{"formula": "reaction NbCp(CO)4* → NbCp(CO)3* + CO* on Si-terminated NbSi2(10-12)", "xc": "rev-vdW-DF2", "d(Nb–C) at the transition state for the bond being cleaved [Å]": 2.87, "transition-state imaginary-mode wavenumber with immobile slab atoms, sign dropped [1/cm]": 163, "Bader charge on the adsorbate in the transition state (net) [e]": -1.45, "zero-point energy correction to the forward activation energy [eV]": -0.03}